c-BP, O_P, neutral charge state with 1 unpaired electron
functional: HSE06
remark: from a small supercell, whose images affect the defect strongly
interatomic separation r(O-B) for the 3 B atoms closest to O: 1.63 angstrom
O–B bond-stretching stiffness for each of the 3 B atoms closest to O: 2.6 eV/Å²
interatomic distance r(O–B) to the 4th closest B atom: 2.68 angstrom
k_stretch(O–B) for the 4th nearest B: 0.7 eV/Å²